DFT results

Calculations on the reaction of Sc(OH)2Cl with H2O to form Sc(OH)3 and HCl in the gas phase with collision-limit rate theory on PBE0-D3(BJ)//ωB97X-D3(BJ) (remark: the same calculation in ωB97M-V missed its lab check on rates; no saddle was found, and the real rate may be far lower; a structure keeps a stray imaginary mode) yield a log10 of an upper bound on the rate constant in cm³ molecule⁻¹ s⁻¹ (100 °C, high-pressure limit) of -17.1, a log10 of an upper bound on the rate constant in cm³ molecule⁻¹ s⁻¹ (200 °C, high-pressure limit) of -15.4, a log10 of an upper bound on the rate constant in cm³ molecule⁻¹ s⁻¹ (300 °C, high-pressure limit) of -14.3 and a log10 of an upper bound on the rate constant in cm³ molecule⁻¹ s⁻¹ (400 °C, high-pressure limit) of -13.6.
With collision-limit rate theory on PBE0-D3(BJ)//ωB97X-D3(BJ), we obtain for the metathesis reaction TaH3I2 + BH3 → TaH4I + BH2I in the gas phase (remark: not checked against measurements; no saddle was found, and the real rate may be far lower; the pair may be trapped as a complex) a log10 of an upper bound on the rate constant in cm³ molecule⁻¹ s⁻¹ (100 °C, high-pressure limit) of -25.3, a log10 of an upper bound on the rate constant in cm³ molecule⁻¹ s⁻¹ (200 °C, high-pressure limit) of -21.7, a log10 of an upper bound on the rate constant in cm³ molecule⁻¹ s⁻¹ (300 °C, high-pressure limit) of -19.3 and a log10 of an upper bound on the rate constant in cm³ molecule⁻¹ s⁻¹ (400 °C, high-pressure limit) of -17.7.